formula  space group  method  result
AlPdZr  Pnma  r2SCAN meta-GGA  Zr magnetic moment 0.26 μB; Pd magnetic moment 0.08 μB
CrIr3  P63/mmc  r2SCAN meta-GGA  mean net atomic charge of Cr from Bader analysis 1.11 e; mean net atomic charge of Ir from Bader analysis -0.37 e